compound  symmetry  method  result
rhombohedral Sc8As3PTe4  R-3m, rhombohedral  r²SCAN  imaginary part of the dielectric constant due to interband transitions at 3 eV 8.7; imaginary part of the dielectric constant due to interband transitions at 5 eV 9.3
orthorhombic SrMg4Pd  Pmma, orthorhombic  r²SCAN  imaginary part of the dielectric constant due to interband transitions at 3 eV 4.2; imaginary part of the dielectric constant due to interband transitions at 5 eV 2.3
orthorhombic YPt2Zn5  Immm, orthorhombic  r²SCAN  imaginary part of the dielectric constant due to interband transitions at 0.5 eV 89; imaginary part of the dielectric constant due to interband transitions at 0.75 eV 72; imaginary part of the dielectric constant due to interband transitions at 1 eV 50; imaginary part of the dielectric constant due to interband transitions at 1.25 eV 33; imaginary part of the dielectric constant due to interband transitions at 1.5 eV 25; imaginary part of the dielectric constant due to interband transitions at 2 eV 15
hexagonal Y3Mg3CuZnGa  P-6, hexagonal  r²SCAN  imaginary part of the dielectric constant due to interband transitions at 0.5 eV 75; imaginary part of the dielectric constant due to interband transitions at 0.75 eV 47; imaginary part of the dielectric constant due to interband transitions at 1 eV 36; imaginary part of the dielectric constant due to interband transitions at 1.25 eV 25; imaginary part of the dielectric constant due to interband transitions at 1.5 eV 23; imaginary part of the dielectric constant due to interband transitions at 2 eV 21